DFT results

We ran r2SCAN+rVV10 on LaSnTe3 in C2/m and found that its electron m* at 29° relative to the a–b plane normal is 0.10 m₀, its electron effective mass along b is 0.73 m₀ and its electron effective mass at 8° from [10−1] is 1.3 m₀.